First-principles data

WC predicts that the P_Se defect in WMo3Se2Te6 (space group Imm2) (1 in 4) (remark: doubtful: it includes the strain energy of another functional's geometry) has an energy of substitution of 1.02 eV.
DFT (PBEsol) predicts that lonsdaleite Ge(11-20) surface (4.0 Å film, hydrogen-capped) has an E_vac − E_VBM of 5.40 eV.